Computed values

Task: estimate the SevenNet-l3i5 (machine-learned potential) result for Al1 Ga1 In2 P1 Sb3 (space group Cm).
Answer: formation energy from the elements -0.2 eV/atom

Q: What does optB88-vdW give for I6 Lu1 Sb1 (space group C2)?
A: The formation energy from the elements is -1.3 eV/atom.

Task: estimate the r²SCAN result for As1 Ca1 Cu2 Si1 (space group I4mm).
Answer: formation energy from the elements -0.5 eV/atom

Task: estimate the r²SCAN result for Nb1 Sb1 Ti1 (space group I4mm).
Answer: formation energy from the elements -0.4 eV/atom

Task: estimate the PET-MAD-S 1.6+D3(BJ) (machine-learned potential) result for Al5PAs3Sb (space group Imm2).
Answer: formation energy from the elements -0.5 eV/atom

Task: estimate the MS2 result for Mg1 Pd1 Te1 (space group F-43m) (remark: doubtful: it includes the strain energy of another functional's geometry).
Answer: formation energy from the elements -0.7 eV/atom

Q: What does r²SCAN give for Ag4 Sb2 Sr1 (space group R-3m)?
A: The formation energy from the elements is -0.4 eV/atom.

Q: What does TM give for Ga1 La3 O12 Sc4 (space group P-1)?
A: The formation energy from the elements is -3.2 eV/atom.

Q: What does TPSS give for Cu2 Nb1 (space group I4/mmm) (remark: doubtful: it includes the strain energy of another functional's geometry)?
A: The formation energy from the elements is 0.1 eV/atom.

Task: estimate the rVV10 result for Mn1 O4 Pt1 (space group P-1).
Answer: formation energy from the elements -1.2 eV/atom

Q: What does rVV10 give for Hf1 In1 Nb1 Ti1 (space group P4mm) (remark: doubtful: it includes the strain energy of another functional's geometry)?
A: The formation energy from the elements is -0.1 eV/atom.

Task: estimate the vdW-DF2 result for La1 Mg1 Ni4 (space group F-43m).
Answer: formation energy from the elements -0.4 eV/atom

Q: What does GGA-PBEsol give for Se2 Sn1 Ta1 (space group P-6m2)?
A: The formation energy from the elements is -0.7 eV/atom.

Task: estimate the HSE result for Ag1 Al2 Na1 S2 Te2 (space group C2).
Answer: formation energy from the elements -0.9 eV/atom

Q: What does AM05 give for Pt1 Sb1 Te1 (space group Pmn21)?
A: The formation energy from the elements is -0.4 eV/atom.

Task: estimate the BEEF-vdW result for Au1 Cl3 Cs2 K2 (space group P4/mmm).
Answer: formation energy from the elements -1.7 eV/atom

Task: estimate the optPBE-vdW result for BaLaTi2O6 (space group P4/mmm).
Answer: formation energy from the elements -3.5 eV/atom

Q: What does mBEEF give for Sb1 Si1 V1 (space group P4/nmm)?
A: The formation energy from the elements is -0.3 eV/atom.

Q: What does optB88-vdW give for Ba3 S7 Sn2 (space group I4/mmm)?
A: The formation energy from the elements is -1.4 eV/atom.

Task: estimate the rev-vdW-DF2 result for As1 Li1 Sn1 (space group P3m1).
Answer: formation energy from the elements -0.3 eV/atom

Task: estimate the HSE result for η-Ti3N2 (space group R-3m).
Answer: formation energy from the elements -1.6 eV/atom

Q: What does GGA-PBEsol give for Ba1 Sr1 Te4 Ti1 (space group P21/m)?
A: The formation energy from the elements is -1.2 eV/atom.

Task: estimate the vdW-DF-cx result for Ag1 Li1 Na1 Sb1 (space group P63mc).
Answer: formation energy from the elements -0.3 eV/atom

Q: What does BEEF-vdW give for As2 F2 O6 Ti1 (space group P-3)?
A: The formation energy from the elements is -1.9 eV/atom.